Simulation summary

Ca2CoIrO6 in No. 14 / HSE06 / calculated band gap Eg 0.97 eV
In7GaAs8 in P-4m2 / HSE06+D3 / calculated band gap Eg 0.67 eV